Computed values

1. In6GaAs6Sb [Cm]: HSE06 computed largest spacing between adjacent energy levels near the Fermi level 0.217 eV, computed gap between the highest occupied and lowest unoccupied levels 0.217 eV
2. Ga2InP2Sb [No. 8], neutral antisite P on the In sublattice (P_In), 36-atom supercell: HSE06 computed largest spacing between adjacent energy levels near the Fermi level 0.474 eV, computed gap between the highest occupied and lowest unoccupied levels 0.474 eV